{"formula": "GeO24P6Ta3", "sg": "R3", "xc": "r2SCAN", "elastic constant (C11) [GPa]": 148, "elastic constant (C12) [GPa]": 19.8, "elastic constant (C13) [GPa]": 51.8, "elastic constant (C33) [GPa]": 74.5, "elastic constant (C44) [GPa]": 62.3, "elastic constant (C14) [GPa]": -10.5}
{"formula": "F5MgMn", "sg": "P-1", "xc": "HSE06", "theoretical least direct gap [eV]": 3.95}
{"formula": "La3Pd4Al4", "sg": "Immm", "xc": "r2SCAN", "absorption of a small sphere in water (400 to 700 nm) [μm²/μm³]": 17, "absorption of a small sphere in water (700 to 1350 nm) [μm²/μm³]": 5.2}
{"formula": "Se3TaV", "sg": "C2/m", "xc": "r²SCAN+rVV10", "electron mass within layers [m_e]": 1.8, "electron density of states mass [m_e]": 1.2, "effective density of conduction states at 300 K [per cm³]": 3.5e+19, "distance to the next conduction band of its spin [eV]": 0.50, "hole mass [m_e]": 2.5, "hole mass within layers [m_e]": 1.8}
{"formula": "Ag2GaSc", "sg": "P6_3/mmc", "xc": "r2SCAN", "absorption of a small sphere in water (400 to 700 nm) [μm²/μm³]": 16, "absorption of a small sphere in water (700 to 1350 nm) [μm²/μm³]": 7.7}
{"formula": "Ag8Al4Ca", "sg": "I4/mmm", "xc": "r2SCAN", "interband ε2 (0.5 eV)": 101, "interband ε2 (0.75 eV)": 61, "interband ε2 (1 eV)": 36, "interband ε2 (1.25 eV)": 38, "interband ε2 (1.5 eV)": 30, "interband ε2 (2 eV)": 16}
{"formula": "BaP4Pd2", "sg": "I4/mmm", "xc": "r2SCAN", "bulk modulus [GPa]": 96}
{"formula": "Sc4Au3Ga", "sg": "R-3m", "xc": "r2SCAN", "states at the Fermi level [per eV per atom]": 0.61}
{"formula": "CdSe (cadmium selenide)", "sg": "Pmmn", "xc": "r²SCAN+rVV10", "theoretical band gap [eV]": 1.12, "experimental value": "CdSe (phase not stated): band gap 1.74 eV (bulk, direct)"}
{"formula": "NiS5Ta", "sg": "Cmcm", "xc": "r²SCAN+rVV10", "remark": "metallic, and in good metals electrons carry most of the heat", "bulk over shear modulus": 2.22, "longitudinal sound speed [km/s]": 3.80, "transverse sound speed [km/s]": 2.02, "mean sound speed [km/s]": 2.26, "Debye temperature [K]": 254, "minimum lattice thermal conductivity [W/(m K)]": 0.62}
{"formula": "Mo3P", "sg": "I-42m", "xc": "r2SCAN", "absorption of a small sphere in water (400 to 700 nm) [μm²/μm³]": 9.7, "absorption of a small sphere in water (700 to 1350 nm) [μm²/μm³]": 2.9}
{"formula": "ScMnSb2", "sg": "P4/nmm", "xc": "r2SCAN", "states at Fermi level with spin-orbit coupling [per eV per atom]": 0.26}
{"formula": "TlFeF6", "sg": "P-31c", "xc": "r²SCAN+U", "volume [Å³/atom]": 13.7}
{"formula": "F8HK3Pb", "sg": "C2/c", "xc": "r2SCAN", "energy of formation [eV/atom]": -2.57}
{"formula": "As2Ni4Y", "sg": "P4_2/mnm", "xc": "r2SCAN", "remark": "metallic, and in good metals electrons carry most of the heat", "electronic thermal conductivity by Wiedemann Franz at 300 K [W/(m K)]": 18, "bulk over shear modulus": 2.31, "longitudinal sound speed [km/s]": 5.59, "transverse sound speed [km/s]": 2.93, "mean sound speed [km/s]": 3.27, "Debye temperature [K]": 406, "minimum lattice thermal conductivity [W/(m K)]": 1.1}
{"formula": "Ge9La2", "sg": "Pmmn", "xc": "r2SCAN", "states at the Fermi level [per eV per atom]": 0.30}